DFT results

rhombohedral LiSbSe2 (No. 166) was studied in r²SCAN, where its average electron effective mass equals 0.20 m₀. 2H beta-GaSe was studied in rev-vdW-DF2, where its GH equals 17.97 GPa, its Young's modulus (Voigt–Reuss–Hill average) equals 44.74 GPa, its stiffness matrix element C11 equals 90.11 GPa, its stiffness matrix element C12 equals 23.06 GPa and its stiffness matrix element C13 equals 9.15 GPa.